First-principles data

r²SCAN gives the monoclinic In₂PbNa₂O₆(001) surface [No. 12] (remark: may be polar) a surface energy of 1.51 J m⁻².